Calculated properties

compound & case & method & remark & result \\
\hline
reaction Ru(tmm)(CO)3* → Ru(CH2C(CH)CH2)(CO)3* + H* on Ru(10-15) & tmm: trimethylenemethane & harmonic transition-state theory on RPBE//rev-vdW-DF2 & it probably has a faster way to split & log10(k_f/s⁻¹) at 200 °C 6.1; log10(k_f/s⁻¹) at 300 °C 7.4; log10(k_f/s⁻¹) at 400 °C 8.3; log10 k_b (s⁻¹ per site, unit coverages) at 300 °C -0.2; log10 of the reaction probability per incident gas molecule at 300 °C 0.0 \\
the reaction Mo(CH2CHCH2)Cp(CO)2* → Mo(cyclo[CCHCHCHCH])(CH2CHCH2)(CO)2* + H* on Mo(110) precovered with 4.6 H per nm² & 1.75 nm² cell & harmonic transition-state theory on optB88-vdW//rev-vdW-DF2 & the same calculation in rev-vdW-DF2 missed its lab check on clean surfaces' barriers; a bond is so stretched that an adsorbate may be little more than its pieces; an adsorbed state may be short-lived; the barrier may be far too high, as the path may not begin at the reactant's lowest pose; may be too fast, as any rise to the separated fragments isn't counted & log10(k_f/s⁻¹) at 200 °C 1.6; log10(k_f/s⁻¹) at 300 °C 3.5; log10(k_f/s⁻¹) at 400 °C 4.8 \\